Task: estimate the optB88-vdW result for Hf3NbC2Si2 (space group P3m1) (remark: doubtful: it includes the strain energy of another functional's geometry).
Answer: formation energy per atom -0.8 eV/atom